DFT results

Q: What does DFT (PBEsol) give for Cd₃MgZn₂Se₅Te [Cm, #8] (applied [100]–[010] shear of +0.75%)?
A: The reciprocal of the direction-averaged inverse hole effective mass is 0.216 m_e, the strain energy is 0.065 meV per atom and the τ_shear is 0.102 GPa.

Task: estimate the r2SCAN meta-GGA result for ZnPb₄Te₂Se₃ [Cm, #8].
Answer: atomic volume 30.5 Å³ per atom